Crystal & Symmetry & Method & Remark & TeSe2–WSe2 mixing energy (R-3m endmembers as reference) [meV atom⁻¹] \\
\hline
monoclinic Se4TeW & P2/m & r²SCAN+rVV10 & doubtful: the cell and its end members may not have kept one structure & 79.28 \\
rhombohedral Se8TeW3 & R-3m & r²SCAN+rVV10 & doubtful: the cell and its end members may not have kept one structure & 182.3 \\